formula	space group	case	method	remark	result
TiPt4Al3	P4/mmm	using the TiRh4Al3 cell parameters	HSEsol	-	N(E) within ~0.2 eV of E_F 0.360 states/eV per atom
PtIr	Pmmn	-	HSE06 hybrid DFT	-	N(E) within ~0.2 eV of E_F 0.700 states/eV per atom; mean magnitude of the group velocity on the Fermi surface 6.181 10⁵ m/s
Ti4Cr	I4/m	-	r2SCAN+rVV10	-	N(E) within ~0.2 eV of E_F 1.291 states/eV per atom
La2GaSi2Ge	P-6m2	using the La2GaAl2Ge cell parameters	DFT (PBEsol)	-	N(E) within ~0.2 eV of E_F 0.609 states/eV per atom; Drude ħω_p (rms average over x, y and z) 4.269 eV; basal-plane Drude plasma energy ħω_p 4.625 eV; free-carrier plasma energy in the c direction 3.449 eV; direction-averaged ρλ 14.82 10⁻¹⁶ Ω m²; ρλ figure of merit for basal-plane transport 13.23 10⁻¹⁶ Ω m²
Hf3Se4Te2	C2/m	-	rVV10	-	N(E) within ~0.2 eV of E_F 0.110 states/eV per atom; arithmetic mean of the Voigt and Reuss shear moduli 20.14 GPa; isotropic Young's modulus in the Voigt–Reuss–Hill (VRH) scheme 49.70 GPa; ν (Hill average) 0.234
V3Mo3Au2	R32	on the lattice of V3Mo3Ni2	HSE06 hybrid DFT	-	N(E) within ~0.2 eV of E_F 0.754 states/eV per atom
Y2ScNiCu2Al3	Amm2	-	DFT-LDA	-	N(E) within ~0.2 eV of E_F 0.799 states/eV per atom
MoP	P-6m2	+2.25% shear strain between [11-20] and [1-100]	AM05	-	N(E) within ~0.2 eV of E_F 0.383 states/eV per atom; mean magnitude of the group velocity on the Fermi surface 6.311 10⁵ m/s; Drude ħω_p (rms average over x, y and z) 5.583 eV; direction-averaged ρλ 11.01 10⁻¹⁶ Ω m²; elastic strain energy 2.594 meV atom⁻¹; shear stress component 2.621 GPa
FeGa2Te4	P-42m	ε_[001] = -3.6%, uniaxial	PBEsol+SOC	not the ground state	N(E) within ~0.2 eV of E_F 0.451 states/eV per atom; highest spin moment of any atom 3.108 μ_B; maximum on-site orbital magnetic moment (absolute value) 0.140 μ_B
InGa3BSb5	R3m	-	optPBE-vdW	-	N(E) within ~0.2 eV of E_F 0.065 states/eV per atom
HfTiSi2	Amm2	-	DFT (PBEsol)	-	N(E) within ~0.2 eV of E_F 0.309 states/eV per atom; mean magnitude of the group velocity on the Fermi surface 3.906 10⁵ m/s; Drude ħω_p (rms average over x, y and z) 3.255 eV; direction-averaged ρλ 23.44 10⁻¹⁶ Ω m²
La2PtAl3	R-3m	P = 2 GPa	optB88-vdW	-	N(E) within ~0.2 eV of E_F 0.531 states/eV per atom
BaCo2Si2	I4/mmm	-	DFT-LDA	-	N(E) within ~0.2 eV of E_F 0.418 states/eV per atom
NiPd2Zn	Fm-3m	-	optB88-vdW	-	N(E) within ~0.2 eV of E_F 1.083 states/eV per atom; mean magnitude of the group velocity on the Fermi surface 1.820 10⁵ m/s; spin polarization near the Fermi level -64.64 %; highest spin moment of any atom 0.482 μ_B
Zr3CN2	P-3m1	-	rSCAN	-	N(E) within ~0.2 eV of E_F 0.294 states/eV per atom
β-molybdenum digermanide	I4/mmm	+3% shear deformation between [001] and [100]	r2SCAN+D3(BJ)-ATM	-	N(E) within ~0.2 eV of E_F 0.157 states/eV per atom; mean magnitude of the group velocity on the Fermi surface 4.333 10⁵ m/s; elastic strain energy 7.007 meV atom⁻¹; shear stress component 4.999 GPa